[GGA-PBEsol] YHOSe (space group P21/m), -1.5% biaxial strain in the (001) plane: energy relative to the unstrained structure = 3.123 meV/atom, average in-plane stress (tensile positive) = -2.067 GPa
[GGA-PBEsol] SrLa2S2F4 (space group No. 139), +1% biaxial strain in (001), no Poisson relaxation: energy relative to the unstrained structure = 2.296 meV/atom, average in-plane stress (tensile positive) = 2.046 GPa
[GFN1-xTB (tight binding)] Ge3Si (space group No. 160), under biaxial strain of +1% in the (0001) plane: energy relative to the unstrained structure = 2.101 meV/atom, average in-plane stress (tensile positive) = 1.396 GPa
[PET-MAD-S 1.6 (machine-learned potential)] TaP (space group I41md), -2.4% uniaxial strain along [001]: energy relative to the unstrained structure = 5.219 meV/atom, axial stress under uniaxial loading (tensile positive) = -4.582 GPa
[r²SCAN] intermetallic LaAuSn (space group No. 186), under biaxial strain of -1% in the (0001) plane: energy relative to the unstrained structure = 2.259 meV/atom, average in-plane stress (tensile positive) = -1.332 GPa
[BEEF-vdW] gamma-InSe (space group R3m), -2% biaxial strain in the (0001) plane: energy relative to the unstrained structure = 5.677 meV/atom, average in-plane stress (tensile positive) = -1.420 GPa
[GFN1-xTB (tight binding)] TiSi3C4 (space group No. 156), +0.8% uniaxial strain parallel to [0001]: energy relative to the unstrained structure = 0.662 meV/atom, axial stress under uniaxial loading (tensile positive) = 2.374 GPa
[GGA-PBEsol] Sb3AlNAs3 (space group No. 8), under biaxial strain of -1.5% in the (001) plane: energy relative to the unstrained structure = 2.715 meV/atom, average in-plane stress (tensile positive) = -1.190 GPa
[r²SCAN] Mg2Cd2STe3 (space group No. 8), under biaxial strain of -2.4% in the (001) plane: energy relative to the unstrained structure = 6.275 meV/atom, average in-plane stress (tensile positive) = -1.335 GPa
[PBEsol+D3(BJ)] Mg4STe3 (space group Cm), +2% biaxial strain in the (001) plane, other dimensions held: energy relative to the unstrained structure = 6.705 meV/atom, average in-plane stress (tensile positive) = 1.785 GPa
[rigid-ion Morse (force field)] Li2O (dilithium oxide) (space group No. 136), under biaxial strain of +1% in the (001) plane: energy relative to the unstrained structure = 0.669 meV/atom, average in-plane stress (tensile positive) = 1.071 GPa
[OFR2] L12 TiPd3 (space group Pm-3m), +1.5% uniaxial strain along [111]: energy relative to the unstrained structure = 2.928 meV/atom, axial stress under uniaxial loading (tensile positive) = 4.426 GPa
[GGA-PBEsol] Al2BAs3 (space group No. 156), +1% uniaxial strain parallel to [0001]: energy relative to the unstrained structure = 1.040 meV/atom, axial stress under uniaxial loading (tensile positive) = 1.711 GPa
[DFT-LDA] potassium tin hydride KSnH (space group No. 40), under biaxial strain of -1% in the (001) plane: energy relative to the unstrained structure = 0.680 meV/atom, average in-plane stress (tensile positive) = -0.439 GPa
[Hartree-Fock] lithium scandium nickel silicide LiScNiSi (space group No. 216), under biaxial strain of +1.2% in the (001) plane: energy relative to the unstrained structure = 1.890 meV/atom, average in-plane stress (tensile positive) = 1.749 GPa
[AM05] zinc-blende beryllium selenide, under biaxial strain of +1.2% in the (111) plane: energy relative to the unstrained structure = 2.767 meV/atom, average in-plane stress (tensile positive) = 2.128 GPa
[PET-OMat-S (machine-learned potential)] zinc-blende ZnS (space group No. 216), under biaxial strain of +0.5% in the (111) plane: energy relative to the unstrained structure = 0.455 meV/atom, average in-plane stress (tensile positive) = 0.721 GPa
[DFT-LDA] RbAlPH (space group No. 186), under biaxial strain of -3% in the (0001) plane: energy relative to the unstrained structure = 14.39 meV/atom, average in-plane stress (tensile positive) = -3.673 GPa
[TM] thallium scandium fluoride TlScF6 (space group No. 148), +2.4% uniaxial strain parallel to [0001]: energy relative to the unstrained structure = 0.980 meV/atom, axial stress under uniaxial loading (tensile positive) = 1.048 GPa
[GFN1-xTB (tight binding)] Al2Ga2SbAs3 (space group No. 25), +1.5% biaxial strain in (001), no Poisson relaxation: energy relative to the unstrained structure = 4.366 meV/atom, average in-plane stress (tensile positive) = 1.872 GPa
[MACE-MPA-0 (machine-learned potential)] magnesium cadmium zinc sulfide MgCdZnS3 (space group No. 156), under biaxial strain of -3.6% in the (0001) plane: energy relative to the unstrained structure = 20.75 meV/atom, average in-plane stress (tensile positive) = -4.150 GPa
[PET-MAD-S 1.6 (machine-learned potential)] cuprite red copper oxide, under biaxial strain of +3% in the (111) plane: energy relative to the unstrained structure = 4.151 meV/atom, average in-plane stress (tensile positive) = 2.056 GPa
[GGA-PBEsol] Ba2AlNbO6 (barium aluminum niobate) (space group No. 225), -2.4% uniaxial strain parallel to [111]: energy relative to the unstrained structure = 7.205 meV/atom, axial stress under uniaxial loading (tensile positive) = -7.780 GPa
[MACE-MPA-0 (machine-learned potential)] NiSi2P3 (space group No. 44), uniaxial ε_[100] = +3%, ε_⊥ = 0: energy relative to the unstrained structure = 6.000 meV/atom, axial stress under uniaxial loading (tensile positive) = 3.670 GPa
[r²SCAN] Ga2Te5 (digallium pentatelluride) (space group No. 87), +2.4% biaxial strain in (001), no Poisson relaxation: energy relative to the unstrained structure = 3.553 meV/atom, average in-plane stress (tensile positive) = 0.738 GPa
[PET-OMat-S (machine-learned potential)] RbYS2 (space group P63/mmc), +2.25% biaxial strain in the (10-10) plane: energy relative to the unstrained structure = 7.128 meV/atom, average in-plane stress (tensile positive) = 1.784 GPa
[r²SCAN] Mg4SeTe3 (space group No. 121), under biaxial strain of +0.8% in the (001) plane: energy relative to the unstrained structure = 0.496 meV/atom, average in-plane stress (tensile positive) = 0.310 GPa
[GGA-PBEsol] In3Al2N2P3 (space group No. 160), +2.4% uniaxial strain parallel to [1-100]: energy relative to the unstrained structure = 3.582 meV/atom, axial stress under uniaxial loading (tensile positive) = 2.544 GPa
[PET-MAD-S 1.6 (machine-learned potential)] BaSrCu2S2F2 (space group P4mm), +3.6% shear strain between [110] and [001]: energy relative to the unstrained structure = 2.608 meV/atom, shear stress = 1.330 GPa
[rVV10] YHBr2 (space group No. 194), under biaxial strain of +2.4% in the (0001) plane: energy relative to the unstrained structure = 8.784 meV/atom, average in-plane stress (tensile positive) = 2.516 GPa
[GGA-PBEsol] niobium rhodium germanide NbRhGe (space group No. 216), +1% uniaxial strain parallel to [110]: energy relative to the unstrained structure = 1.043 meV/atom, axial stress under uniaxial loading (tensile positive) = 2.116 GPa
[PET-OMat-S (machine-learned potential)] Ba5SSe4 (space group No. 71), +0.8% uniaxial strain parallel to [010]: energy relative to the unstrained structure = 0.531 meV/atom, axial stress under uniaxial loading (tensile positive) = 0.573 GPa